formula  symmetry  system  functional  result
PtZnF6  R-3  in the PtHgF6 lattice  DFT (r2SCAN)  mean distance to the nearest neighbour 1.973 Å; mean distance from the Zn site to its 6 nearest neighbours 2.059 Å
hafnium oxide  Pmn21  shear strain of +2.25% between the [100] and [010] directions  PET-OMat-S+D3(BJ) (machine-learned potential)  energy relative to the unstrained cell 1.549 meV/atom; shear stress 1.992 GPa